Calculated properties

Task: estimate the harmonic transition-state theory on rev-vdW-DF2 result for the surface reaction Nb(CH3)3Cl2* → Nb(CH2)(CH3)2Cl2* + H* on silicon-terminated NbSi2(10-12) precovered with 3.3 N(CH3)2/nm² (surface cell area 1.53 nm²) (remark: this method missed its lab check on clean surfaces' barriers; the layer rearranges into a higher form than its reference, and a lower one may exist; the search may have missed a lower arrangement of the layer; may be too fast, as any rise to the separated fragments isn't counted).
Answer: decadic logarithm of the forward rate coefficient in s⁻¹ at 200 °C 9.3, decadic logarithm of the forward rate coefficient in s⁻¹ at 300 °C 10.0, decadic logarithm of the forward rate coefficient in s⁻¹ at 400 °C 10.5 and log10 of the probability of reaction per impinging gas molecule at 300 °C, provided the layer does not block it -4.9

Task: estimate the LDA result for zinc blende AlN co-doped with 12.5% Li and 25% Hf on the cation sites (σ = 0, single SQS configuration, Al30Hf12Li6N48) (remark: not checked against measurements).
Answer: unit-cell dimension a 4.501 angstrom

Task: estimate the r2SCAN+rVV10 result for a Br atom (bonded to Hf, and to 3 Co of the surface; one of 2 alike) of intact adsorbed HfBr4 on pristine cobalt (0001) substrate (surface concentration Γ = 1.19 nm⁻²).
Answer: bromine–hafnium bond length 2.68 angstrom, minimum adsorbate–substrate bond length d(Br–Co) 2.68 angstrom, longest Br–Co(surf) bond length 2.84 angstrom and vertical offset Δz from the highest non-H atom of the pre-adsorption surface 2.4 angstrom

Q: What does binary-encounter-Bethe (BEB) theory on G0W0 levels//ωB97X-D3(BJ) give for gaseous SiH(NHtBu)2 (name: bis(tert-butylamido)hydridosilicon) (remark: not checked against measurements)?
A: The total electron-impact ionization cross section at 8 eV is 0.183 Å², the total electron-impact ionization cross section at 10 eV is 0.762 Å², the total electron-impact ionization cross section at 12 eV is 1.71 Å², the total electron-impact ionization cross section at 15 eV is 4.95 Å², the total electron-impact ionization cross section at 20 eV is 12.4 Å² and the total electron-impact ionization cross section at 30 eV is 22.9 Å².

Q: What does r2SCAN+rVV10 give for rock salt AlN with In on 4.17% of the cation sites and La on 4.17% of the cation sites (stress-free, one quasi-random Al44In2La2N48 cell) (remark: the same calculation in HSE06 missed its lab check)?
A: The computed band gap (counting any defect levels) is 4.2 eV.

Task: estimate the PBEsol ΔSCF on r2SCAN+rVV10 geometries result for a C atom (bonded to H and 2 C) of intact adsorbed hexafluoroacetylacetone (enol) on (0001) face of wurtzite-structure ZnO after hydroxylation, carrying 5.6 OH bridges per nm² (surface concentration Γ = 0.92 nm⁻²) (remark: not checked against measurements; the slab has an unscreened polarization field; a bond of the surface opens).
Answer: C 1s core-level shift relative to C bonded to H and 2 C in gas-phase Hhfac -4.38 eV

Task: estimate the r²SCAN result for Sn-site Mo (Mo_Sn) in rutile tin dioxide (spin magnetic moments of 1 and 2 μB in charge states +1 and 0, respectively) (remark: one charge would lose its carrier to a band; this method missed its lab check).
Answer: ε(+1/0) − Ev 2.01 eV and Ec − ε(+1/0) -0.24 eV

Q: What does r²SCAN give for F-43m BP with [Ge_P] = 1.3×10²¹ cm⁻³ (3.12% of P sites) (periodic neutral impurities, r2SCAN lattice of the undoped host, spin-orbit coupling neglected) (remark: not checked against measurements)?
A: The number of valence-band holes per acceptor is 1.

Task: estimate the RPBE + defect scattering theory result for the vacancy–N complex (v_Al–N_i) in Cu2Al3 (P-3m1, trigonal) (vacancy on the 2d Al site, in a hole beside the vacant site) (remark: not checked against measurements; only metastable, as the same atoms are lower as a pair).
Answer: direction-averaged residual resistivity per atomic percent in the dilute limit 30.1 μΩ cm per at.%

Task: estimate the PBE0-D3(BJ) on r2SCAN+rVV10 geometries result for the reaction W-O + H2O → W-OH + H-O of one molecule with one W-O bond in amorphous phase of WO3 (for one 2.06 Å W–O bond chosen for its low-energy transition state, attacked W coordinated by 6 O, leaving O by 2 W, W–O–W angle 105°) (remark: a learned potential made the glass; its cells are open ones, with large voids; the molecule falls apart with no barrier).
Answer: computed Eg (supercell, Γ, product state) 4.72 eV

Q: What does r2SCAN ΔSCF on r2SCAN+rVV10 geometries give for a C atom (in C8H13Pt; bonded to H, 2 C and Pt; one of 4 alike) of the adsorbed product of the step Pt(MeCp)Me3 → Pt(MeCp)Me2* + Me* on pristine rhodium (111) substrate (surface concentration Γ = 1.01 nm⁻²) (remark: not checked against measurements; the product may have lower forms)?
A: The initial-state part of the C 1s shift (relative to C bonded to H, 2 C and Pt in gaseous Pt(MeCp)Me3, C-C 1.43 Å, C-Pt 2.33 Å, after adding the adsorbate-free surface's work function) is 1.43 eV.

Task: estimate the HSE06 on r2SCAN geometries result for an O atom (bonded to 1 Ga and 2 Zn at 1.83 to 1.93 Å) in amorphous Ga-Zn oxide (Ga:Zn = 1:1) (defect-free, quenched sample 7) (remark: such values missed their lab check; a learned potential made the glass).
Answer: ¹⁷O quadrupole coupling C_Q (eQV_zz/h) 6.15 MHz